DFT results

r2SCAN meta-GGA gives ZnIrRhMg [No. 216] a permittivity at 633 nm (ε1) of -4.9 and a permittivity at 633 nm (ε2) of 8.9.